Computed values

TiSe₂ (space group P6₃mc, hexagonal)
functional: TM
remark: doubtful: it includes the strain energy of another functional's geometry
total energy relative to the octahedrally coordinated 1T polytype: 6.84 meV atom⁻¹

2H-VS₂
functional: r2SCAN
remark: doubtful: it includes the strain energy of another functional's geometry
total energy relative to the octahedrally coordinated 1T polytype: -64.45 meV atom⁻¹